Calculated properties

An O atom (bonded to 1 In and 3 Zn; 3.98 Å from the defect) at an O vacancy holding one H (charge -1; as H on metal; the missing O was bonded to 2 In, 1 Ga and 1 Zn; nearest metals In at 1.9 Å, Ga at 1.9 Å, Zn at 2.0 Å, In at 2.7 Å and Ga at 3.6 Å) in a-InGaZnO$_4$ model prepared by cooling at 270 K/ps was studied in r²SCAN (remark: not checked against measurements; a learned potential made the glass; it may ionize in a larger cell; metals trap two of the electrons, and in HSE06 such forms are almost never as stable as charge +1; without the cell's charged background, about 0.2 eV higher per unit of positive charge; with the core hole its sign may differ), where its initial-state O 1s binding-energy shift (relative to its element's mean in the defect-free film) equals -0.45 eV and its initial-state O 1s binding-energy shift (relative to the same atom without the defect) equals -0.39 eV.